When interstitial C (charge +1; spin moment 1 μB; 4.3 Å into the 4H-SiC from the interface at the Si face (0001) of 4H-SiC; nearest its centre are C at 0.0 Å, C at 1.3 Å and Si at 1.8 Å) in a stack of SiO2/4H-SiC structure with polar interfaces is calculated with PBEsol on HSE06 geometries (remark: atoms' shifts narrowly missed their lab check; one small model of the interface), the mean initial-state C 1s core-level shift (CLS) in binding energy due to the defect for 2 atoms at 2.9 Å from its centre is 0.39 eV, the mean initial-state C 1s core-level shift (CLS) in binding energy due to the defect for 2 atoms at 3.1 Å from its centre is 0.61 eV, the mean initial-state Si 2p core-level shift (CLS) in binding energy due to the defect for 2 atoms at 3.2 Å from its centre is 0.36 eV, the defect-induced C 1s core-level binding-energy shift without final-state effects, for an individual atom 3.3 Å from the defect centre is 0.76 eV and the defect-induced Si 2p core-level binding-energy shift without final-state effects, for an individual atom 3.4 Å from the defect centre is 0.40 eV.